## Cs2PbO3 in Cmc21, -1% [001] uniaxial strain
DFT-PBE results
total energy per atom referenced to zero strain: 0.585 meV/atom
uniaxial stress σ (positive in tension): -0.740 GPa

## Hg3In2S6 in P3m1, +2% [11-20] uniaxial strain
rev-vdW-DF2 results
total energy per atom referenced to zero strain: 0.818 meV/atom
uniaxial stress σ (positive in tension): 0.529 GPa